First-principles data

fergusonite ErNbO4
functional: r2SCAN meta-GGA
shear modulus: 66.3 GPa
Young's modulus: 175 GPa
Poisson ratio: 0.32
density: 7.48 g/cm³
hydrostatic bulk modulus: 159 GPa
universal anisotropy index: 0.84